r²SCAN+rVV10 predicts that the reaction Si-OH + HF → Si-F + H2O of one molecule with one Si-OH bond in amorphous SiO₂ network averaging 1/6 OH group per Si atom (model stoichiometry Si₃₆O₇₅H₆) (at one 1.61 Å bond picked as typical, with the attacked Si bonded to 4 O, and the leaving O to 1 H and 1 Si at an angle of 124° to the bond, in the product) (remark: the glass is a bond-switching model) has a distance from the attacked Si to the molecule's F of 1.58 Å.
r²SCAN+rVV10 gives the reaction Si-F + HF → Si-F + HF of one molecule with one Si-F bond in amorphous fluorinated silicon oxide (SiOF) with 7 at.% fluorine (simulation cell Si₃₆F₈O₆₈) (at one 1.59 Å bond picked as typical, with the attacked Si bonded to 1 F and 3 O, and the leaving F to 1 Si, in the product) (remark: the glass is a bond-switching model) a distance from the attacked Si to the molecule's F of 1.59 Å.